DFT results

C-type Dy$_2$O$_3$, sulfur substituting for oxygen by DD-RSH-CAM → shortest S–Dy separation, defect charge -1 2.49 angstrom, distance of the S atom from the lattice site, charge -1 0.42 angstrom, shortest S–Dy separation, defect charge -2 2.49 angstrom, distance of the S atom from the lattice site, charge -2 0.41 angstrom